Simulation summary

* bare Pt(111), one impact of a neutral 6.8 eV Xe atom, incident at 45° from the normal, on a line that passes 1.31 Å from Pt at the top and 1.61 Å from Pt at the top, slab at 0 K, depths below the host's highest atom, negative above it: r2SCAN molecular dynamics (remark: one trajectory, not a mean) kinetic energy (KE) of the substrate atoms at a simulation time of 1.3 fs 0.00 eV, kinetic energy (KE) of the substrate atoms at a simulation time of 24 fs 0.00 eV, kinetic energy (KE) of the substrate atoms at a simulation time of 44.4 fs 0.00 eV, kinetic energy (KE) of the substrate atoms at a simulation time of 64.8 fs 0.00 eV, kinetic energy (KE) of the substrate atoms at a simulation time of 85.7 fs 0.02 eV, kinetic energy (KE) of the substrate atoms at a simulation time of 108.4 fs 0.21 eV
* clean (110) surface of tungsten, one impact of a neutral 25 eV Cl atom, incident along the normal, aimed at a point 0.1 Å from the highest W atom, on a line that passes 0.10 Å from W at the top and 1.48 Å from W 2.1 Å below the top, slab at 0 K, depths below the host's highest atom, negative above it: r2SCAN molecular dynamics (remark: one trajectory, not a mean) kinetic energy (KE) of the substrate atoms at a simulation time of 34.3 fs 11.06 eV, kinetic energy (KE) of the substrate atoms at a simulation time of 41.3 fs 8.69 eV, kinetic energy (KE) of the substrate atoms at a simulation time of 83.8 fs 4.86 eV, kinetic energy (KE) of the substrate atoms at a simulation time of 293.8 fs 4.55 eV
* m-HfO$_{2}$($\bar{1}$11) fluorinated to 18.3 F atoms/nm², one impact of a neutral 25 eV H atom, incident along the normal, on a line that passes 1.14 Å from F 1.0 Å above the top and 1.30 Å from Hf 0.5 Å below the top, slab at 0 K, depths below the host's highest atom, negative above it: r2SCAN molecular dynamics (remark: one trajectory, not a mean) kinetic energy (KE) of the substrate atoms at a simulation time of 5.7 fs 0.04 eV, kinetic energy (KE) of the substrate atoms at a simulation time of 6.7 fs 0.07 eV, kinetic energy (KE) of the substrate atoms at a simulation time of 14.8 fs 0.30 eV, kinetic energy (KE) of the substrate atoms at a simulation time of 25.5 fs 1.07 eV, kinetic energy (KE) of the substrate atoms at a simulation time of 30.4 fs 1.26 eV, kinetic energy (KE) of the substrate atoms at a simulation time of 34.3 fs 2.60 eV
* Si(100)-2×1 fully covered by Cl-Si-Si-Cl dimers, one impact of a neutral 50 eV Ar atom, incident along the normal, on a line that passes 0.51 Å from Cl 1.9 Å above the top and 0.27 Å from Si at the top, slab at 0 K, depths below the host's highest atom, negative above it: r2SCAN molecular dynamics (remark: one trajectory, not a mean) kinetic energy (KE) of the substrate atoms at a simulation time of 0.8 fs 0.00 eV, kinetic energy (KE) of the substrate atoms at a simulation time of 5 fs 0.00 eV, kinetic energy (KE) of the substrate atoms at a simulation time of 9.2 fs 0.01 eV, kinetic energy (KE) of the substrate atoms at a simulation time of 13.5 fs 0.35 eV, kinetic energy (KE) of the substrate atoms at a simulation time of 18.7 fs 8.32 eV, kinetic energy (KE) of the substrate atoms at a simulation time of 27.9 fs 35.20 eV